Crystal & Symmetry & Method & V/N [A^3/atom] \\
\hline
CSi5 & P3m1 & MACE-MPA-0 (machine-learned potential) & 17 \\